With MGGAC, we obtain for Ir substituting for Ru in Ca2LaRuO6 (R-3) (1 in 4) (remark: doubtful) a total spin moment m$_s$ of the cell of 7 Bohr magnetons and a maximum site-projected spin moment of 2.247 Bohr magnetons.
Calculations on Zn$_{Sn}$ in cassiterite (tin(IV) oxide) (1/8 substitution) with r2SCAN yield a total spin moment m$_s$ of the cell of 1.969 Bohr magnetons and a maximum site-projected spin moment of 0.241 Bohr magnetons.
Calculations on Sb$_{Be}$ in beta-beryllium monoxide (1/32 substitution) with PBEsol yield a total spin moment m$_s$ of the cell of 1 Bohr magnetons and a maximum site-projected spin moment of 0.152 Bohr magnetons.
With r2SCAN, we obtain for neutral V$_{Zn}$ in Gd2 O4 Zn1 (C2/m) (28-atom supercell) (remark: doubtful) a total spin moment m$_s$ of the cell of 54 Bohr magnetons and a maximum site-projected spin moment of 6.912 Bohr magnetons.
Calculations on Mn$_{Al}$ (site 2 of 3) in Al3 Ga4 N7 (Cm) (11.1% Mn substitution) with r2SCAN yield a total spin moment m$_s$ of the cell of 4 Bohr magnetons and a maximum site-projected spin moment of 3.331 Bohr magnetons.
With r²SCAN+D3(BJ)-ATM, we obtain for C substituting for N (next to 4 Sc) in ScAlN2 (R3m) (1 in 16) a total spin moment m$_s$ of the cell of 1 Bohr magnetons and a maximum site-projected spin moment of 0.541 Bohr magnetons.
With PBEsol, we obtain for Ca$_{Nb}$ in monoclinic yttrium orthoniobate (1/8 substitution) a total spin moment m$_s$ of the cell of 3 Bohr magnetons and a maximum site-projected spin moment of 0.572 Bohr magnetons.
Calculations on Na$_{Y}$ in M'-yttrium orthotantalate (1/4 substitution) with r²SCAN+rVV10 yield a total spin moment m$_s$ of the cell of 2 Bohr magnetons and a maximum site-projected spin moment of 0.473 Bohr magnetons.
With rVV10, we obtain for Sc$_{W}$ (next to 6 S) in Mo2 S5 Te3 W2 (P3m1) (1/6 substitution) (remark: doubtful) a total spin moment m$_s$ of the cell of 0.212 Bohr magnetons and a maximum site-projected spin moment of 0.036 Bohr magnetons.
With r2SCAN, we obtain for a neutral Ag vacancy (site 2 of 2) in Ag2TlBiCl6 (R3) (30-atom cell) (remark: doubtful) a total spin moment m$_s$ of the cell of 0.391 Bohr magnetons and a maximum site-projected spin moment of 0.090 Bohr magnetons.
Calculations on N$_{O}$ in dicesium plutonyl tetrachloride (C2/m) (12.5% N substitution) with LDA+U yield a total spin moment m$_s$ of the cell of 7 Bohr magnetons and a maximum site-projected spin moment of 2.336 Bohr magnetons.
With PBEsol, we obtain for Er$_{Lu}$ in zircon-type lutetium vanadate (1/6 substitution) a total spin moment m$_s$ of the cell of 3 Bohr magnetons and a maximum site-projected spin moment of 2.897 Bohr magnetons.
With r²SCAN+rVV10, we obtain for S substituting for Br in Cs2PoCl2Br4 (I4/mmm) (1 in 16) a total spin moment m$_s$ of the cell of 1 Bohr magnetons and a maximum site-projected spin moment of 0.693 Bohr magnetons.
Calculations on neutral Sr$_{i}$ in Mg2 O7 Sr1 Ti2 (Imm2) (24-atom supercell) with vdW-DF2 (remark: doubtful) yield a total spin moment m$_s$ of the cell of 0.000 Bohr magnetons and a maximum site-projected spin moment of 0.000 Bohr magnetons.
With rVV10, we obtain for Sb substituting for Nb (site 2 of 2) in SnNb2MoS8 (P3m1) (1 in 6) (remark: doubtful) a total spin moment m$_s$ of the cell of 0.612 Bohr magnetons.
With r²SCAN-L, we obtain for Zn$_{Bi}$ in Bi2 Ge3 O9 (P6$_3$/m) (1/4 substitution) (remark: doubtful: the moment doesn't fit the electron count, so bands are partly filled on this k-mesh) a total spin moment m$_s$ of the cell of 0.791 Bohr magnetons and a maximum site-projected spin moment of 0.098 Bohr magnetons.
With HSEsol, we obtain for neutral V$_{P}$ in Fe3 Mg2 P1 (R$\bar{3}$m) (24-atom supercell) (remark: not the ground state) a total spin moment m$_s$ of the cell of 31.48 Bohr magnetons and a maximum site-projected spin moment of 3.073 Bohr magnetons.
With PBEsol, we obtain for Ca$_{Y}$ (site 2 of 2) in yttrium indate (P6$_3$cm) (1/6 substitution) a total spin moment m$_s$ of the cell of 1 Bohr magnetons and a maximum site-projected spin moment of 0.090 Bohr magnetons.
With r2SCAN, we obtain for neutral Bi$_{i}$ in Ba3 Bi1 O9 Rh2 (P$\bar{3}$m1) (30-atom supercell) a total spin moment m$_s$ of the cell of 2.992 Bohr magnetons and a maximum site-projected spin moment of 0.812 Bohr magnetons.
With r²SCAN+D3(BJ), we obtain for Ge$_{B}$ in B1 C4 Cs1 N4 (C2/c) (1/4 substitution) a total spin moment m$_s$ of the cell of 1 Bohr magnetons and a maximum site-projected spin moment of 0.078 Bohr magnetons.
With B1WC, we obtain for a neutral As vacancy in SrAl2As2 (P63/mmc) (40-atom cell) (remark: doubtful) a total spin moment m$_s$ of the cell of 0.000 Bohr magnetons and a maximum site-projected spin moment of 0.000 Bohr magnetons.
Calculations on Lu$_{W}$ in wolframite-type magnesium wolframate (1/8 substitution) with r²SCAN+rVV10 yield a total spin moment m$_s$ of the cell of 3 Bohr magnetons and a maximum site-projected spin moment of 0.750 Bohr magnetons.
With Hartree-Fock, we obtain for In$_{Ge}$ (site 1 of 3) in triclinic CaGe$_2$O$_5$ (1/8 substitution) a total spin moment m$_s$ of the cell of 1 Bohr magnetons and a maximum site-projected spin moment of 0.514 Bohr magnetons.
Calculations on Mn substituting for Ge (site 2 of 3) in CaGeO3 wollastonite (P-1) (1 in 6) with r2SCAN yield a total spin moment m$_s$ of the cell of 3 Bohr magnetons and a maximum site-projected spin moment of 2.392 Bohr magnetons.
Calculations on neutral H$_{i}$ in Ge2 Mg1 O7 Zr1 (C2) (33-atom supercell) with r²SCAN+rVV10 yield a total spin moment m$_s$ of the cell of 1 Bohr magnetons and a maximum site-projected spin moment of 0.648 Bohr magnetons.
With PBEsol+SOC, we obtain for neutral Rh$_{i}$ in Cs3 F6 Rh1 (R$\bar{3}$) (30-atom supercell) a total spin moment m$_s$ of the cell of 0.993 Bohr magnetons, a maximum site-projected spin moment of 0.883 Bohr magnetons and a largest absolute orbital contribution to an atom's magnetic moment of 0.140 Bohr magnetons.
With PBEsol, we obtain for Ge$_{Zn}$ in chalcopyrite zinc silicon diarsenide (I$\bar{4}$2d) (6.25% Ge substitution) (remark: doubtful) a total spin moment m$_s$ of the cell of 0.242 Bohr magnetons and a maximum site-projected spin moment of 0.032 Bohr magnetons.
Calculations on Ir substituting for Ti in ilmenite-type ZnTiO3 (R-3) (25% Ir) with mBJ yield a total spin moment m$_s$ of the cell of 1 Bohr magnetons and a maximum site-projected spin moment of 0.696 Bohr magnetons.
Calculations on neutral V$_{As}$ (site 3 of 3) in As3 Ga6 In1 P4 (Cm) (42-atom supercell) with PBEsol (remark: doubtful) yield a total spin moment m$_s$ of the cell of 0.500 Bohr magnetons and a maximum site-projected spin moment of 0.059 Bohr magnetons.
Calculations on Ge$_{Ga}$ (site 5 of 7) in Al1 Ga7 Se4 Te4 (P3m1) (1/21 substitution) with r²SCAN+D3(BJ) (remark: doubtful) yield a total spin moment m$_s$ of the cell of 0.500 Bohr magnetons and a maximum site-projected spin moment of 0.066 Bohr magnetons.
With PBEsol+D3(BJ), we obtain for Ge$_{Bi}$ (site 1 of 2) in As2 Bi1 S4 (P1) (1/4 substitution) a total spin moment m$_s$ of the cell of 1 Bohr magnetons and a maximum site-projected spin moment of 0.123 Bohr magnetons.
Calculations on Hf$_{Ta}$ in potassium metatantalate (C2/m) (1/6 substitution) with optB88-vdW yield a total spin moment m$_s$ of the cell of 1 Bohr magnetons and a maximum site-projected spin moment of 0.475 Bohr magnetons.